When an O atom (bonded to 2 In, 1 Ga and 1 Zn; 3.44 Å from the defect) at an O vacancy (charge +2; the missing O was bonded to 1 In and 2 Ga; nearest metals Ga at 1.6 Å, Ga at 2.1 Å, In at 2.3 Å, In at 3.3 Å and Zn at 3.6 Å) in amorphous InGaZnO4 (cooled at 270 K/ps) is calculated with r2SCAN (remark: not checked against measurements; a learned potential made the glass; includes a lasting rearrangement of the glass; without the cell's charged background, about 0.2 eV higher per unit of positive charge; with the core hole its sign may differ), the O 1s binding energy shift in the initial-state approximation, relative to the O mean in the pristine film is 0.68 eV and the initial-state O 1s core-level shift (CLS) from the same atom's binding energy in the pristine structure is 0.28 eV.